YbMg2Bi2 in P-3m1, neutral v_Bi, (0001) biaxial strain ε = -1.2%, 30-atom cell, relative to the pure elements by MACE-MPA-0 (machine-learned potential) → ΔE_f 2.31 eV
WTiO4 in Cmmm, (010) surface, 13.7 Å film by optB88-vdW → WF 5.00 eV
ThNi2P2 in P4/nmm, (100) surface, 6.1 Å film by r²SCAN → average nearest-neighbour interatomic distance 2.379 Å, z_max − z_min of the slab's atomic positions 4.561 Å, shortest interatomic distance 2.180 Å
CsOs2O6 in I41/amd, Sr_Cs, 1 out of 4 by MACE-MPA-0 (machine-learned potential) → ΔE_sub -1.56 eV
Ti12In2GaSn in P-6m2 by GGA-PBE → density of states within about 0.4 eV of the Fermi energy 1.137 states/eV per atom
InGa2P3 in P3m1, (11-20) slab, film thickness 3.9 Å by HSE06@PBE → computed VBM–CBM gap 2.54 eV
BiTaSe4 in Cm by PET-MAD-S 1.6 (machine-learned potential) (remark: doubtful: it includes the strain energy of another functional's geometry) → formation energy from the elements -0.48 eV atom⁻¹
InGaSeTe in R3m, nanosheet, 1-layer by PBE+D3(BJ) → formation energy from the elements -0.28 eV atom⁻¹